First-principles data

zinc-blende GaN co-doped with 4.17% Zn on the cation sublattice and 4.17% O on the anion sublattice, zero external stress, random alloy modelled by one Ga46Zn2N46O2 SQS by HSE06 on r²SCAN+rVV10 geometries (remark: not checked against measurements) => VBM relative to wurtzite, aligned at the anions 0.05 eV, conduction band edge position relative to the wurtzite conduction band edge, aligned at the anions -0.18 eV
layered hexagonal phase of Al0.83Sc0.17N with a gadolinium cation fraction of 12.5%, constrained to stay flat, zero external stress, random alloy modelled by one Al34Sc8Gd6N48 SQS by HSE06 on r²SCAN+rVV10 geometries (remark: not checked against measurements; 4f levels left out) => VBM relative to wurtzite, aligned at the anions 1.12 eV, conduction band edge position relative to the wurtzite conduction band edge, aligned at the anions -0.50 eV
Si-substituted Al0.67Sc0.33N in the zinc blende structure, 18.8% of cation sites, charge-balanced by empty cation sites (6.25% of cation sites), zero external stress, random alloy modelled by one Al20Sc16Si9N48 SQS by HSE06 on r²SCAN+rVV10 geometries (remark: not checked against measurements) => VBM relative to wurtzite, aligned at the anions 0.04 eV, conduction band edge position relative to the wurtzite conduction band edge, aligned at the anions -0.39 eV
rock salt Ga0.75Sc0.25N with Y on 8.33% of the cation sites, stress-free, one quasi-random Ga32Sc12Y4N48 cell by HSE06 on r²SCAN+rVV10 geometries (remark: not checked against measurements) => VBM relative to wurtzite, aligned at the anions 0.55 eV, conduction band edge position relative to the wurtzite conduction band edge, aligned at the anions -0.42 eV
rs-Ga0.75Sc0.25N with 8.33 cation% Al, zero external stress, random alloy modelled by one Ga32Sc12Al4N48 SQS by HSE06 on r²SCAN+rVV10 geometries (remark: not checked against measurements) => VBM relative to wurtzite, aligned at the anions 0.56 eV, conduction band edge position relative to the wurtzite conduction band edge, aligned at the anions -0.40 eV
layered hexagonal phase of Al0.83Sc0.17N with an yttrium cation fraction of 8.33%, constrained to stay flat, zero external stress, random alloy modelled by one Al36Sc8Y4N48 SQS by HSE06 on r²SCAN+rVV10 geometries (remark: not checked against measurements) => VBM relative to wurtzite, aligned at the anions 1.26 eV, conduction band edge position relative to the wurtzite conduction band edge, aligned at the anions -0.43 eV
zinc blende GaN with Zn on 8.33% of the cation sites and Ta on 4.17% of the cation sites, stress-free, one quasi-random Ga42Zn4Ta2N48 cell by HSE06 on r²SCAN+rVV10 geometries (remark: not checked against measurements) => VBM relative to wurtzite, aligned at the anions 0.53 eV, conduction band edge position relative to the wurtzite conduction band edge, aligned at the anions -0.25 eV
gadolinium-doped zinc blende Al0.75Sc0.25N, 12.5 at.% on the cation sublattice, zero external stress, random alloy modelled by one Al30Sc12Gd6N48 SQS by HSE06 on r²SCAN+rVV10 geometries (remark: not checked against measurements; 4f levels left out) => VBM relative to wurtzite, aligned at the anions -0.08 eV, conduction band edge position relative to the wurtzite conduction band edge, aligned at the anions -0.66 eV
Mg+Ta co-substituted rocksalt AlN (cation-site fractions: 8.33% Mg, 4.17% Ta), zero external stress, random alloy modelled by one Al42Mg4Ta2N48 SQS by HSE06 on r²SCAN+rVV10 geometries (remark: not checked against measurements) => VBM relative to wurtzite, aligned at the anions 0.68 eV, conduction band edge position relative to the wurtzite conduction band edge, aligned at the anions -0.63 eV
layered hexagonal (held flat) AlN with Er on 25% of the cation sites, stress-free, one quasi-random Al36Er12N48 cell by HSE06 on r²SCAN+rVV10 geometries (remark: not checked against measurements; 4f levels left out) => VBM relative to wurtzite, aligned at the anions 1.15 eV, conduction band edge position relative to the wurtzite conduction band edge, aligned at the anions -0.33 eV
Ca+Zr co-substituted rocksalt Al0.75Sc0.25N (cation-site fractions: 2.08% Ca, 2.08% Zr), zero external stress, random alloy modelled by one Al34Sc12ZrCaN48 SQS by HSE06 on r²SCAN+rVV10 geometries (remark: not checked against measurements) => VBM relative to wurtzite, aligned at the anions 1.08 eV, conduction band edge position relative to the wurtzite conduction band edge, aligned at the anions -1.03 eV
rocksalt Al0.75Sc0.25N with O on 12.5% of the anion sites and compensating vacancies on 4.17% of the cation sites, zero external stress, random alloy modelled by one Al34Sc12N42O6 SQS by HSE06 on r²SCAN+rVV10 geometries (remark: not checked against measurements) => VBM relative to wurtzite, aligned at the anions 0.25 eV, conduction band edge position relative to the wurtzite conduction band edge, aligned at the anions -0.71 eV
layered hexagonal phase of Al0.75Sc0.25N with an indium cation fraction of 12.5%, constrained to stay flat, zero external stress, random alloy modelled by one Al30Sc12In6N48 SQS by HSE06 on r²SCAN+rVV10 geometries (remark: not checked against measurements) => VBM relative to wurtzite, aligned at the anions 1.09 eV, conduction band edge position relative to the wurtzite conduction band edge, aligned at the anions 0.12 eV
layered hexagonal phase of AlN with a lutetium cation fraction of 16.7%, constrained to stay flat, zero external stress, random alloy modelled by one Al40Lu8N48 SQS by HSE06 on r²SCAN+rVV10 geometries (remark: not checked against measurements) => VBM relative to wurtzite, aligned at the anions 1.35 eV, conduction band edge position relative to the wurtzite conduction band edge, aligned at the anions 0.03 eV
indium-doped zinc blende GaN, 16.7 at.% on the cation sublattice, zero external stress, random alloy modelled by one Ga40In8N48 SQS by HSE06 on r²SCAN+rVV10 geometries (remark: not checked against measurements) => VBM relative to wurtzite, aligned at the anions 0.00 eV, conduction band edge position relative to the wurtzite conduction band edge, aligned at the anions -0.19 eV
ZB AlN containing 4.17% zinc and 4.17% titanium (cation basis), zero external stress, random alloy modelled by one Al44Zn2Ti2N48 SQS by HSE06 on r²SCAN+rVV10 geometries (remark: not checked against measurements) => VBM relative to wurtzite, aligned at the anions 0.65 eV, conduction band edge position relative to the wurtzite conduction band edge, aligned at the anions -0.50 eV
layered hexagonal phase of Ga0.75Sc0.25N with an yttrium cation fraction of 2.08%, constrained to stay flat, zero external stress, random alloy modelled by one Ga35Sc12YN48 SQS by HSE06 on r²SCAN+rVV10 geometries (remark: not checked against measurements) => VBM relative to wurtzite, aligned at the anions 0.82 eV, conduction band edge position relative to the wurtzite conduction band edge, aligned at the anions -0.09 eV
Si-substituted GaN in the zinc blende structure, 6.25% of cation sites, charge-balanced by empty cation sites (2.08% of cation sites), zero external stress, random alloy modelled by one Ga44Si3N48 SQS by HSE06 on r²SCAN+rVV10 geometries (remark: not checked against measurements) => VBM relative to wurtzite, aligned at the anions -0.20 eV, conduction band edge position relative to the wurtzite conduction band edge, aligned at the anions -0.18 eV
layered hexagonal GaN co-doped with 12.5 cat% Ca and 12.5 cat% Hf, held flat, zero external stress, random alloy modelled by one Ga36Ca6Hf6N48 SQS by HSE06 on r²SCAN+rVV10 geometries (remark: not checked against measurements) => VBM relative to wurtzite, aligned at the anions 0.12 eV, conduction band edge position relative to the wurtzite conduction band edge, aligned at the anions 0.01 eV
layered hexagonal (held flat) AlN with In on 16.7% of the cation sites, with the dopants filling whole columns along c, stress-free, Al40In8N48 cell by HSE06 on r²SCAN+rVV10 geometries (remark: not checked against measurements) => VBM relative to wurtzite, aligned at the anions 1.17 eV, conduction band edge position relative to the wurtzite conduction band edge, aligned at the anions 0.23 eV
rs-Al0.75Sc0.25N with 4.17 cation% La, zero external stress, random alloy modelled by one Al34Sc12La2N48 SQS by HSE06 on r²SCAN+rVV10 geometries (remark: not checked against measurements) => VBM relative to wurtzite, aligned at the anions 1.06 eV, conduction band edge position relative to the wurtzite conduction band edge, aligned at the anions -0.74 eV
layered hexagonal GaN co-doped with 25 cat% Ca and 25 cat% Ti, held flat, zero external stress, random alloy modelled by one Ga24Ca12Ti12N48 SQS by HSE06 on r²SCAN+rVV10 geometries (remark: not checked against measurements) => VBM relative to wurtzite, aligned at the anions 0.29 eV, conduction band edge position relative to the wurtzite conduction band edge, aligned at the anions -0.46 eV
layered hexagonal phase of Al0.67Sc0.33N with an indium cation fraction of 8.33%, constrained to stay flat, zero external stress, random alloy modelled by one Al28Sc16In4N48 SQS by HSE06 on r²SCAN+rVV10 geometries (remark: not checked against measurements) => VBM relative to wurtzite, aligned at the anions 1.16 eV, conduction band edge position relative to the wurtzite conduction band edge, aligned at the anions -0.21 eV
lutetium-doped zinc blende Al0.67Sc0.33N, 4.17 at.% on the cation sublattice, zero external stress, random alloy modelled by one Al30Sc16Lu2N48 SQS by HSE06 on r²SCAN+rVV10 geometries (remark: not checked against measurements) => VBM relative to wurtzite, aligned at the anions -0.10 eV, conduction band edge position relative to the wurtzite conduction band edge, aligned at the anions -0.72 eV